Computed values

crystal & symmetry & functional & bulk modulus [GPa] \\
\hline
ScInGa2Al3N7 & Cm & MACE-MPA-0 (machine-learned potential) & 159 \\
AlGa3S6 & Cm & r2SCAN & 34 \\
Pd3Au3Ag & P6_3/m & PET-OMat-S (machine-learned potential) & 138 \\
PbGe3STe3 & Cm & PET-OMat-S (machine-learned potential) & 29 \\